SevenNet-0 (machine-learned potential) gives CaPdCu (Imma) an enthalpy of formation of -0.5 eV per atom.

HSE06 gives intermetallic CrAu5 (Pm, #6) an enthalpy of formation of -0.1 eV per atom.